Calculated properties

Formula, System, Theory, Remark, "Calculated average energy of the spin-majority Fe d gap state, referenced to the valence-band maximum [eV]", "Calculated low-energy edge of the majority-spin iron d level in the forbidden gap, referenced to the valence band top [eV]", Calculated upper edge of the majority-spin Fe d in-gap level relative to the VBM [eV], Filling of the majority-spin Fe d level in the gap [%], Percentage of the majority-spin Fe d level in the gap residing on Fe [%]
2H-MoS2 (P63/mmc) with Fe on 4.17% of the Mo sites (7.7×10²⁰ cm⁻³), "bulk layered crystal, periodic array of neutral dopants, at the undoped r2SCAN+rVV10 lattice, site symmetry mm2, no spin-orbit coupling", LAK on r2SCAN+rVV10 geometries, "not checked against measurements; another form is close in energy, and other methods may prefer it", 0.65, 0.49, 0.80, 0.0, 44